Simulation summary

| Compound | Symmetry | Theory | Remark | Energy of mixing from CoAl2 and CoGa2 in the Fm-3m structure [meV/atom] |
|---|---|---|---|---|
| ordered CoAl0.75Ga1.25 | P-43m | DFT-HSE06 | doubtful: it includes the strain energy of another functional's geometry | -4.282 |